Simulation summary

| Compound | Case | Functional | Remark | ¹⁷O NMR quadrupolar coupling parameter C_Q [MHz] |
|---|---|---|---|---|
| InGaZnO4 (amorphous, low density, 5.53 g/cm³) | O atom (bonded to 2 In, 1 Ga and 1 Zn; 3.19 Å from the defect) at an O vacancy (charge 0; the missing O was bonded to 1 Ga and 2 Zn; nearest metals Ga at 1.4 Å, Zn at 1.8 Å, Ga at 2.9 Å, Zn at 3.1 Å and Ga at 3.8 Å) | LAK on r²SCAN geometries | such values missed their lab check; a learned potential made the glass; the sign means little, as η is near 1 | 3.46 |